Calculations on the gas-phase dissociative ionization e⁻ + Hf(NCO)4 → Hf(NCO)3 + NCO⁺ + 2 e⁻ with r2SCAN-D4//ωB97X-D3(BJ) (remark: not checked against measurements) yield a thermochemical threshold at 0 K of 17.18 eV. With PBE0-D3(BJ)/SMD//B3LYP-D4, we obtain for the aqueous oxidation of the Si-H bond of Si(SiH3)2F-H (a cluster model of silicon) by H2O2 with HF (3 further explicit waters, etchant at 1 mol/L, its parts already together, one-step oxidation) (remark: this method missed its lab check; the change with temperature is unreliable) a log10 of the pseudo-first-order Eyring rate constant per bond in s⁻¹ at 80 °C and 1 mol/L preassociated etchant of -2.0. With DFT (r2SCAN), we obtain for a pair made of C at the Si position and an interstitial H atom in beta-silicon nitride (charge -1, atom: N with 2 Si at 1.62 Å, 1.8 Å from the defect) a ground-state q_Bader(N) of -2.21 e and a shift in the QTAIM atomic charge of N from its value in the defect-free crystal of 0.10 e. Calculations on a pair made of F at the O position and N at the O position in IGZO (InGaZnO4) in P2/m (Ga and Zn ordered in rows, charge 0, C1 symmetry, local vibrational mode: the only one) with DFT (r2SCAN) (remark: its lab check passed, but had no case like this) yield a ν_harm of 755 cm⁻¹ and a harmonic frequency ω with nitrogen-15 substituted for the defect's nitrogen-14 atom of 735 cm⁻¹. With r2SCAN+rVV10//rev-vdW-DF2, we obtain for the reaction Ir(cyclo[C(CHCH3)CHCHCHCH])(cod)* → Ir(cod)* + cyclo[C(CHCH3)CHCHCHCH]* on Si-terminated IrSi(011) (axes b < a < c) (cod: 1,5-cyclooctadiene) (remark: the same calculation in rev-vdW-DF2 missed its lab check; no saddle was found on the path) a proposed-path barrier height above the adsorbed initial state of 0.35 eV. Calculations on an O atom (neighbours Ga at 1.80 Å (which has 4 O), Zn at 1.90 Å (4 O), Ga at 1.98 Å (5 O); 2.53 Å from the defect) at an O vacancy (charge +1; the missing O was bonded to 3 Ga; nearest metals Ga at 1.5 Å, Ga at 2.0 Å, Ga at 2.9 Å, Zn at 3.4 Å and Ga at 3.5 Å) in amorphous GaZnO_x (Ga/Zn = 2/1) with HSE06 on r2SCAN geometries (remark: not checked against measurements; a learned potential made the glass; this form is never the stable one in HSE06) yield a ¹⁷O Fermi contact term of -25.3 MHz, a smallest-magnitude principal value of the ¹⁷O hyperfine tensor of -17.8 MHz, a principal ¹⁷O hyperfine coupling constant of intermediate magnitude of -18.0 MHz and a ¹⁷O hyperfine principal value (largest in magnitude) of -40.0 MHz. Calculations on an antiparallel bilayer of SnSe2 on GaSe midway between AbbA BaC and AbbA CbA stacking (bottom-up stacking notation, uppercase anions, strained into a commensurate 1×1 cell) with optB86b-vdW (remark: not checked against measurements; sensitive to the choice of valence shells) yield an energy difference from the AbbA BaC stacking order of 12.55 meV per unit cell and a d_int (distance between the layers' facing atomic planes) of 3.237 Å. With DD-PBE0 on r2SCAN geometries, we obtain for an extra Rh atom in amorphous HfSiO4 (charge -1, Fermi level at mid-gap, mean over cells' lowest sites) (remark: not checked against measurements; a learned potential made the glass) a formation energy with μ_Rh set to the energy of an isolated Rh atom of -0.76 eV. Calculations on Al:HfO2 in the antipolar Pbca phase, 6.25 cation% Al, with compensating V_O on 1.56% of O sites (in-plane cell vectors of the polar phase's (001) plane scaled by +2% biaxial strain, own orientation of lowest energy, one special quasi-random Hf30Al2O63 cell) with DFT-PBEsol (remark: not checked against measurements) yield a smallest of the three pseudocubic lattice parameters of 4.900 Å, an intermediate pseudo-cubic cell parameter of 5.098 Å and a longest pseudocubic axis of 5.323 Å. With RPBE, we obtain for an individual Rh atom on an uncovered NiAl(110) substrate (unreacted on the surface) (remark: the same calculation in r2SCAN+rVV10 missed its lab check) an energy required to remove the adatom from the surface to vacuum as a free atom of 4.10 eV. Calculations on polar orthorhombic ZrO2 (space group 29) with cation-site Y at 6.25% and compensating O vacancies on 1.56% of the O sublattice ((001) epitaxial film, biaxial strain of -3%, alloy modelled by one Zr30Y2O63 SQS, spatially uniform switching by oxygen transit through the metal planes, via Pbcm) with DFT (LDA) (remark: the same calculation in r2SCAN+rVV10 missed its lab check; real films switch at far lower fields) yield an intrinsic coercive field from the maximum slope of the switching path, forward of 18.0 MV/cm and an intrinsic E_c from the steepest slope of the path (backward) of 16.3 MV/cm. With DFT (LDA), we obtain for HfO2 (Pca2₁) doped with Ti at 25% of the cation sublattice (zero stress, single Hf24Ti8O64 SQS, homogeneous polarization switching via the tetragonal phase) (remark: not checked against measurements; the tetragonal structure is no minimum here, so the path may pass by others) an energy barrier for polarization reversal of 64.2 meV per formula unit, an energy of the switched state referenced to the as-built state, dopants staying on the same sites of -6.5 meV per formula unit and a spontaneous polarisation along c, taken as half the switched charge of 59.6 μC/cm².